Calculated properties

With LDA, we obtain for TiGeSb (P4/nmm) a calculated band gap of 0.0 eV.